An H atom (neighbours Zn at 1.64 Å (which has 2 O), Zn at 1.71 Å (3 O); nearest O at 2.79 and 3.03 Å) at an O vacancy holding one H (charge 0; as H on metal; the missing O was bonded to 2 Ga and 1 Zn; nearest metals Zn at 1.6 Å, Ga at 1.9 Å, Ga at 2.7 Å, Zn at 2.8 Å and Zn at 3.6 Å) in a-InGaZnO4 at a low density of 5.24 g/cm³ was studied in LAK on r2SCAN geometries (remark: a learned potential made the glass; this form is never the stable one in HSE06), where its net s spin on the atom (in its PAW sphere) equals 0.020 electrons.
An O atom (neighbours Ga at 1.87 Å (which has 4 O), Ga at 1.90 Å (5 O), Ga at 1.91 Å (3 O); 4.31 Å from the defect) at an O vacancy holding one H (charge 0; as H on metal; the missing O was bonded to 2 Ga and 2 Zn; nearest metals Zn at 1.9 Å, Ga at 2.0 Å, Zn at 2.4 Å, Ga at 2.4 Å and Zn at 3.4 Å) in amorphous ternary oxide containing gallium and zinc in a mole ratio of 2 to 1 was studied in DFT-r2SCAN (remark: a learned potential made the glass; it may ionize in a larger cell; this form is never the stable one in HSE06), where its net s spin on the atom (in its PAW sphere) equals 0.014 electrons and its net p spin on the atom (in its PAW sphere) equals 0.069 electrons.